{"formula": "cubic Zr3ScC4(100) surface", "sg": "Pm-3m, No. 221", "xc": "r2SCAN meta-GGA", "remark": "on the ScZrC2 side of (100), with the saddle 0.08 eV below the gas", "barrier to splitting gaseous NH3 in r2SCAN [eV]": 0.00}
{"formula": "trigonal Cu4Ba3P2(01-13) surface", "sg": "P-3m1, No. 164", "xc": "r2SCAN meta-GGA", "remark": "on (01−13), nearest to Ba and P", "barrier to splitting gaseous NH3 in r2SCAN [eV]": 0.10, "barrier to splitting adsorbed NH3 in r2SCAN [eV]": 0.82, "transition-state energy for splitting NH3 in r2SCAN [eV]": 0.1, "energy of NH3's fragments side by side in r2SCAN [eV]": -0.61}
{"formula": "tetragonal Ta5C4H(001) surface", "sg": "I4/m, No. 87", "xc": "r2SCAN meta-GGA", "remark": "on (001), N next to Ta, H to C and Ta", "barrier to splitting gaseous NH3 in r2SCAN [eV]": 0.32, "barrier to splitting adsorbed NH3 in r2SCAN [eV]": 1.42, "transition-state energy for splitting NH3 in r2SCAN [eV]": 0.32}
{"formula": "GaAlSb2", "sg": "P-4m2", "case": "(112) surface", "xc": "r2SCAN meta-GGA", "remark": "on (112), with the saddle 0.12 eV below the gas", "barrier to splitting gaseous NH3 in r2SCAN [eV]": 0.00}
{"formula": "cubic Al12Ga4As15Te(110) surface", "sg": "I-43m, No. 217", "xc": "r2SCAN meta-GGA", "remark": "on the GaAl3As4 side of (110), with the saddle 0.29 eV below the gas", "barrier to splitting gaseous NH3 in r2SCAN [eV]": 0.00}
{"formula": "W2Mn4Si5", "sg": "Ibam", "case": "(011) surface", "xc": "r2SCAN meta-GGA", "remark": "on (011), with the saddle 0.07 eV below the gas", "barrier to splitting gaseous NH3 in r2SCAN [eV]": 0.00}
{"formula": "tetragonal Nb5C4(001) surface", "sg": "I4/m, No. 87", "xc": "r2SCAN meta-GGA", "remark": "on (001), next to Nb", "barrier to splitting gaseous NH3 in r2SCAN [eV]": 0.27, "barrier to splitting adsorbed NH3 in r2SCAN [eV]": 1.25, "transition-state energy for splitting NH3 in r2SCAN [eV]": 0.27, "energy of NH3's fragments side by side in r2SCAN [eV]": -1.41}
{"formula": "hexagonal Ni13Th3B2(0001) surface", "sg": "P6/mmm, No. 191", "xc": "r2SCAN meta-GGA", "remark": "on the ThNi2 side of (0001), with the saddle 0.03 eV below the gas", "barrier to splitting gaseous NH3 in r2SCAN [eV]": 0.00}
{"formula": "monoclinic Sc6GeC2Se3(10-1) surface", "sg": "C2/m, No. 12", "xc": "r2SCAN meta-GGA", "remark": "on (10−1), with the saddle 0.25 eV below the gas", "barrier to splitting gaseous NH3 in r2SCAN [eV]": 0.00}
{"formula": "orthorhombic ordered Ca2Ge0.5Si0.5(010) surface", "sg": "Pmc21, No. 26", "xc": "r2SCAN meta-GGA", "remark": "on (010), with the saddle 0.18 eV below the gas", "barrier to splitting gaseous NH3 in r2SCAN [eV]": 0.00}
{"formula": "rhombohedral Zr16Ca3SrC12N8(0001) surface", "sg": "R-3m, No. 166", "xc": "r2SCAN meta-GGA", "remark": "on (0001), with the saddle 0.77 eV below the gas", "barrier to splitting gaseous NH3 in r2SCAN [eV]": 0.00}
{"formula": "rhombohedral Hf3Y2CN4(10-110) surface", "sg": "R-3m, No. 166", "xc": "r2SCAN meta-GGA", "remark": "on (1 0 −1 10), with the saddle 0.25 eV below the gas", "barrier to splitting gaseous NH3 in r2SCAN [eV]": 0.00}
{"formula": "Ba5Zn3O", "sg": "P4/nmm", "case": "(001) surface", "xc": "r2SCAN meta-GGA", "remark": "on the BaO side of (001), with the saddle 0.33 eV below the gas", "barrier to splitting gaseous NH3 in r2SCAN [eV]": 0.00}